Simulation summary

With ωB97M-V//ωB97X-D3(BJ), we obtain for gaseous FeOCl (name: chlorooxoiron) (remark: not checked against measurements; the double hybrid and the other functionals disagree; a ground state's spin is unsure) an adiabatic ionization energy of 10.50 eV.

With harmonic transition-state theory on r2SCAN+rVV10//rev-vdW-DF2, we obtain for the conversion of NH2* + O* into NH* + OH* on the Si-terminated IrSi(011) slab (bulk cell with b < a < c) (remark: the same calculation in rev-vdW-DF2 missed its lab check on barriers; a lower minimum lies just before the saddle) a log10 of the forward rate constant in s⁻¹ (200 °C, per site at unit coverages) of 12.2, a log10 of the forward rate constant in s⁻¹ (300 °C, per site at unit coverages) of 12.1 and a log10 of the forward rate constant in s⁻¹ (400 °C, per site at unit coverages) of 12.0.

With rev-vdW-DF2//r2SCAN+rVV10, we obtain for the etch step *AlF3 + HCl(g) → *AlF3-Cl + H (on 1 O) (HCl splitting its H-Cl bond) on fluorinated α-Al2O3(0001), with 15.3 bridging F per nm² (1.37 nm² surface cell) (remark: not checked against measurements; a surface atom is also pulled from its site; the reacting atom has left the lattice) a reaction energy (from the separated reactants to the product) of 0.46 eV.

With PBEsol ΔSCF on HSE06 geometries, we obtain for a Si atom (bonded to 1 O at 1.64 Å and 3 Si at 2.40 to 2.58 Å; 1.3 Å from the defect's centre; 0.6 Å into the Si from the interface) at an O vacancy (charge 0; 0.3 Å into the Si from the interface) in a stack of SiO2 on (001) silicon (remark: atoms' shifts narrowly missed their lab check; one small model of the interface; the frozen core made Si's shifts 12% too large in test molecules) a core-level Si 2p binding-energy shift (relative to the mean line inside the Si without the defect) of 1.04 eV, an initial-state part of the Si 2p shift (relative to the mean line inside the Si without the defect) of 0.84 eV and a final-state (screening) part of the Si 2p shift (relative to the mean line inside the Si without the defect) of 0.20 eV.